An O atom (bonded to 2 In and 1 Zn at 1.97 to 2.14 Å) in low-density amorphous InGaZnO<sub>4</sub> (5.24 g/cm³) (defect-free, quenched sample 3) was studied in r2SCAN meta-GGA (remark: such values missed their lab check; a learned potential made the glass), where its oxygen-17 quadrupolar coupling C_Q equals -3.58 MHz and its EFG tensor asymmetry equals 0.48.